Calculated properties

Ga3Al2N2As3 (space group R3m, rhombohedral), (11-20) face, 5.5 Å thin film
functional: HSE06
remark: doubtful: it includes the strain energy of another functional's geometry
γ_surf: 0.43 J/m^2

Ag4Te11SI4 (space group P1, triclinic), intermediate defect pair
functional: AM05
remark: doubtful: it includes the strain energy of another functional's geometry
energy change ΔE on forming the pair from isolated defects: -0.011 eV

Pd3Se2 (space group R32, rhombohedral), (0001) face, 5.2 Å thin film
functional: HSE06
work function: 5.46 eV

Y2CS (space group R-3m), neutral S vacancy, 28-atom cell
functional: r2SCAN
average outward displacement of the defect's nearest neighbors: 0.024 Å
maximum host-atom displacement Δr_max: 0.030 Å

SrMgPd2 (space group R-3m, rhombohedral), (11-20) face, 4.5 Å thin film
functional: r2SCAN
work function: 3.69 eV

Ca2Pt4Zn3Sn (space group P-4m2, tetragonal), Al atom occupying a Zn lattice site (AlZn) (5-fold site), site fraction 1/12
functional: PBEsol
substitutional energy: -1.18 eV

NiGe (space group P4/nmm, tetragonal), (001) face, 4.8 Å thin film
functional: PBEsol+DMFT
max. long-lived d moment (PM state): 0.025 Bohr magnetons
max. instantaneous d moment: 0.984 Bohr magnetons
quasi-particle mass in units of the bare band mass: 1.153

AgAu3Sn2S4Te2 (space group P1, triclinic)
functional: r2SCAN
remark: doubtful: it includes the strain energy of another functional's geometry
formation energy: -0.15 eV/atom

V5Ge (space group Cmmm, orthorhombic)
functional: HSE06
remark: doubtful: it includes the strain energy of another functional's geometry
formation energy: -0.29 eV/atom

NpIrSn (space group P-62m, hexagonal)
functional: PBEsol+SOC
electronic density of states near the Fermi level (within about 0.4 eV): 1.807 states/eV per atom
max. atomic spin moment ms: 2.977 Bohr magnetons
magnitude of the largest atomic orbital magnetic moment: 3.014 Bohr magnetons

AgFe2GaTe4 (space group I-42m, tetragonal)
functional: r2SCAN
calculated width of the largest electronic gap close to EF: 0.339 eV
calculated energy separation between the highest filled and lowest empty states: 0.339 eV

NiS2, film with its surfaces parallel to the (100) planes, thickness ≈ 9 Å
functional: HSE06
electronic density of states near the Fermi level (within about 0.2 eV): 0.558 states/eV per atom

WN2 (space group Fd-3m, cubic), Nb atom occupying a W lattice site (NbW), site fraction 1/8
functional: WC
calculated width of the largest electronic gap close to EF: 0.761 eV
calculated energy separation between the highest filled and lowest empty states: 0.000 eV

ZrPt4Pd (space group Cmcm), (010) surface, 17.8 Å film
functional: PBEsol
electronic density of states near the Fermi level (within about 0.2 eV): 0.733 states/eV per atom

Ca2WO5 (space group C2, monoclinic), (001) face, 10.7 Å thin film
functional: BEEF-vdW
E_vac − E_CBM: 2.08 eV

rock-salt GaTe (space group Fm-3m), Pb substituting for Ga, 1 in 27
functional: LDA
remark: doubtful: it includes the strain energy of another functional's geometry
substitutional energy: 0.35 eV

ThPtAl (space group P-62m, hexagonal), (10-10) face, 6.2 Å thin film
functional: r2SCAN
work function: 2.83 eV

CaLaZnIn (space group F-43m, cubic), (110) face, 10.7 Å thin film
functional: r2SCAN+SOC
remark: doubtful
electronic density of states near the Fermi level (within about 0.2 eV): 0.624 states/eV per atom

TiRhAs (space group F-43m)
functional: SevenNet-0 (machine-learned potential)
modulus of rigidity (Hill average): 26.23 GPa
modulus of elasticity (Hill average): 74.27 GPa
second-order elastic constant C11: 184.0 GPa
second-order elastic constant C12: 128.5 GPa
second-order elastic constant C44: 25.26 GPa
Voigt-Reuss-Hill Poisson ratio ν_VRH: 0.416

ordered In0.25Ga0.75Te0.75S0.25 (space group Cm, monoclinic)
functional: HSE06+D3
calculated E_gap: 1.31 eV

NbMoHfTiO8 (space group P2, monoclinic)
functional: r2SCAN
crystal density: 5.810 g/cc
mean nearest-neighbour distance: 1.972 Å
unit cell dimension a: 5.550 Å
cell length b: 5.553 Å
lattice parameter c: 5.711 Å
conventional unit-cell parameter β: 118.1 °

Mn5ZnGa2 (space group I4/mmm, tetragonal)
functional: PBEsol
remark: doubtful
electronic density of states near the Fermi level (within about 0.2 eV): 0.626 states/eV per atom
electron spin polarization in an energy window around EF: -57.97 %
modulus of rigidity (Hill average): 83.63 GPa
modulus of elasticity (Hill average): 211.5 GPa
second-order elastic constant C11: 222.9 GPa
second-order elastic constant C12: 108.8 GPa

ordered In0.75Ga0.25P0.75As0.25 (space group Amm2, orthorhombic), neutral missing P atom (VP) (next to 1 Ga and 3 In), periodic cell with 32 atoms
functional: r2SCAN
remark: doubtful
total spin moment per cell: 0.333 Bohr magnetons
max. atomic spin moment ms: 0.038 Bohr magnetons

Sc8AgGa2 (space group C2/m)
functional: PET-OMAD-S (machine-learned potential)
K0: 60 GPa

SrPdF4 (space group I4/mcm, tetragonal), K atom occupying a Sr lattice site (KSr), site fraction 1/4
functional: r2SCAN+rVV10
substitutional energy: 4.90 eV

TiNbC (space group R3m, rhombohedral), neutral Ti self-interstitial (Ti_i), periodic cell with 24 atoms
functional: PBEsol
electronic density of states near the Fermi level (within about 0.4 eV): 0.623 states/eV per atom

ZnS (space group P3m1, trigonal), Fe atom occupying a Zn lattice site (FeZn) (site 1 of 8), site fraction 1/24
functional: r2SCAN+rVV10
total spin moment per cell: 4 Bohr magnetons
max. atomic spin moment ms: 3.385 Bohr magnetons

Zr2NbRh (space group P4/mmm, tetragonal), (110) face, 7.0 Å thin film
functional: PBEsol
work function: 4.21 eV

ScIrGa (space group Pnma, orthorhombic), Pb atom occupying a Ga lattice site (PbGa), site fraction 1/8
functional: r2SCAN
electronic density of states near the Fermi level (within about 0.4 eV): 0.490 states/eV per atom

CsK2Br3 (space group P-3m1)
functional: r2SCAN
hole effective mass (harmonic mean over directions): 1.595 m0

Mn4RhCo3 (space group I4/mmm, tetragonal), (100) face, 4.0 Å thin film
functional: r2SCAN
electronic density of states near the Fermi level (within about 0.2 eV): 0.564 states/eV per atom
electron spin polarization in an energy window around EF: -33.05 %
max. atomic spin moment ms: 4.181 Bohr magnetons

MgZnS2 (space group P3m1), (11-20) surface, 3.9 Å film
functional: HSE06
γ_surf: 0.42 J/m^2